DFT results

Compound  Symmetry  Method  Enthalpy of formation [eV per atom]
RaCO3  R3m  DFT-r2SCAN  -2.37
YbCuSn  P6_3mc  DFT-r2SCAN  -0.53
YAlS3  Ama2  r2SCAN+rVV10  -1.79
BaAg2SiS4  I-42m  r2SCAN+rVV10  -1.07
LaPtC  P4/mmm  DFT-r2SCAN  -0.63
ScNiGe  Pnma  DFT-r2SCAN  -0.85
Y6RuI10  P-1  r2SCAN+rVV10  -1.40
Cu3Ge4As7  R3  DFT-r2SCAN  -0.04
InTiO3I  R-3  DFT-r2SCAN  -2.27
CdSnF4  Aem2  DFT-r2SCAN  -2.42
BaCoP  P2_13  DFT-r2SCAN  -0.69
NaLi(N3)2  P-4  DFT-r2SCAN  -0.10
LiLaSb2  P4/nmm  DFT-r2SCAN  -1.06
PdGe2Se4  P2/m  r2SCAN+rVV10  -0.33
BaMgSb2  I4/mmm  r2SCAN+rVV10  -0.93
LiBaAuBiAs  P4/nmm  DFT-r2SCAN  -0.82
Bi2HgS4  Fd-3m  r2SCAN+D4  -0.34
LaFe3O6  C2/m  r2SCAN+U  -2.15
Mg3GeS4  R3m  DFT-HSE06  -1.21
BaPbLaF7  Imm2  DFT-r2SCAN  -3.79
Sc3Ru3BAs2  P-62m  DFT-r2SCAN  -1.02
NbMo2Ga  P4_2/mmc  r2SCAN+rVV10  -0.23
Mo3RuP2  Pmc2_1  DFT-r2SCAN  -0.39
NaAu3Se2  P-3m1  DFT-r2SCAN  -0.33